First-principles data

r2SCAN+rVV10 gives orthorhombic silicon(IV) sulfide in Ibam, #72 a harmonic mean of the directional hole effective masses of 1.541 m₀.
r2SCAN+D3(BJ) predicts that a 2D slab of magnesium diiodide has a calculated E_g (direct) of 4.790 eV.
PBE predicts that CoNiTa₄ in P4/mmm, #123 ((1+1) SL) (remark: doubtful: it includes the strain energy of another functional's geometry) has an E_form of 0.29 eV atom⁻¹.
SevenNet-0 (machine-learned potential) gives YBiO₂Cl₂ in P4mm, #99 ((1+1) SL) a B_0 of 61 GPa.
MS2 predicts that ZrWSn₂Se₄S₄ in C2/m, #12 ((1+1) SL) has a DOS near E_F (about ±0.4 eV) of 0.415 states/eV per atom.
LDA gives rock salt barium monotelluride in Fm-3m, #225 an effective mass of electrons of 0.35 m₀.
optB88-vdW predicts that Ni₂SnBi in P-6m2, #187 ((1+1) SL) (remark: doubtful: it includes the strain energy of another functional's geometry) has an E_form of -0.13 eV atom⁻¹.
PET-OMat-S+D3(BJ) (machine-learned potential) gives a 2D slab of MoSTe (2L, parallel, top-layer Te over bottom-layer Mo) a bilayer binding energy of 0.590 J/m2.
LDA predicts that a sheet of MoTe2 (two layers, parallel, Te over Te) has an electron affinity χ of 4.04 eV.
PBE+D3(BJ) predicts that a 2D slab of ordered In₀.₅Ga₀.₅S₀.₅Se₀.₅ (bilayer, parallel stacking, S above a hollow site) (remark: doubtful) has an electron affinity χ of 4.04 eV.
PBEsol gives ordered ZrSi₀.₅Ge₀.₅O₄ in I-4, #82 an a-axis lattice constant of 4.805 Å, a c-axis length of 10.50 Å, a crystal density of 5.631 g/cm^3, a ⟨d_NN⟩ of 1.790 Å and a Zr–neighbour distance averaged over the 8 closest atoms of 2.200 Å.
PBEsol predicts that ordered Cd₀.₅Zn₀.₅Se₀.₅Te₀.₂₅S₀.₂₅ in P3m1, #156 ((1+1) SL) has an effective mass of electrons of 0.08 m₀.
PBE gives La2Y2SbBi3 in Pmm2 (2 + 2 superlattice) an E_form of -1.04 eV atom⁻¹.
PBEsol predicts that HfSn3Se8 in R-3m has a volume of 26.1 Å³ per atom.
HSE06@PBE predicts that a 2D slab of germanium(II) selenide has a calculated E_g (direct) of 3.202 eV.
PBEsol gives ordered K₀.₅Li₀.₅TaO₃ in R3, #146 a volume of 12.3 Å³ per atom.
LDA gives ordered Na₀.₅Li₀.₅Ta₀.₅Nb₀.₅O₃ in R3, #146 ((1+1) SL) a harmonic mean of the directional hole effective masses of 2.474 m₀.
RPBE gives ZrTi₂VSi₂Ge₂ in Pmm2, #25 ((1+1) SL) an E_form of -0.38 eV atom⁻¹.
PET-OMat-S (machine-learned potential) predicts that Ru2RhNiAl4 in Pmm2 has a polycrystalline shear modulus in the Voigt-Reuss-Hill approximation of 108.0 GPa, an isotropic Young's modulus in the Voigt–Reuss–Hill (VRH) scheme of 271.0 GPa, a Poisson's ratio (Hill) of 0.255, a longitudinal acoustic velocity (polycrystalline average) of 6.648 km s⁻¹, a v_t (polycrystal) of 3.814 km s⁻¹ and a Debye temperature from elastic wave velocities of 533.9 K.
PET-OMat-S (machine-learned potential) gives Mg₂ZnAs₂ in P-4m2, #115 a B_0 of 61 GPa.
PET-OMat-S (machine-learned potential) gives PdNiTe₄ in P2/m, #10 an E_form of -0.29 eV atom⁻¹.
PBE+D3(BJ) predicts that wurtzite AlAs in P63mc has an E_form of -0.41 eV atom⁻¹. Experiment gives AlAs (F-43m) a formation enthalpy of -120 kJ/mol.
PBE+D3(BJ) gives a 2D slab of niobium(IV) sulfide a DOS near E_F (about ±0.2 eV) of 0.600 states/eV per atom.
HSE06+D3(BJ) predicts that a 2D slab of stannic sulfide (bilayer, 180° twist, S above subsurface S) has a calculated E_g (direct) of 2.538 eV.